Calculated properties

Within HSE06+D3(BJ), NbSnS4 (Pmmn) is found to have a computed electronic band gap of 0.0 eV.